Pb3SnI8 (P3m1) by r2SCAN (remark: doubtful: it includes the strain energy of another functional's geometry) => E_f -0.87 eV per atom
ZrTaNb2N4 (P3m1) by PBE (remark: doubtful: it includes the strain energy of another functional's geometry) => E_f -1.26 eV per atom
Ba4PbHf5O15 (P4/mmm) by PBE (remark: doubtful) => E_f -3.16 eV per atom
Ti3MoRuCo (P4mm) by MACE-MPA-0 (machine-learned potential) => E_f -0.43 eV per atom
PtAg6CuAl8 (Pmmm) by PBEsol (remark: doubtful: it includes the strain energy of another functional's geometry) => E_f -0.16 eV per atom
ZrMoS4 (P-6m2) by PBE+D3(BJ) => E_f -1.17 eV per atom
HfNb3O8 (Pmmm) by PBE => E_f -2.84 eV per atom
NiCr2S4 (Fd-3m) by r2SCAN (remark: doubtful: it includes the strain energy of another functional's geometry) => E_f -0.86 eV per atom
Zr2Ti2Pt3Si5 (C2) by r2SCAN => E_f -0.57 eV per atom
Ta2Cl (C2/m) by r2SCAN => E_f -0.12 eV per atom
LaSiGeTaO8 (I-4m2) by SevenNet-0 (machine-learned potential) => E_f -2.57 eV per atom
InGaSeTe (P63mc) by SevenNet-0 (machine-learned potential) (remark: doubtful: it includes the strain energy of another functional's geometry) => E_f -0.39 eV per atom